Compound & Space group & Case & Method & Surface energy [J/m²] \\
\hline
Mn6FeCo5 & No. 71 & (001) slab, 11.9 Å film & PET-OMat-S (machine-learned potential) & 2.38 \\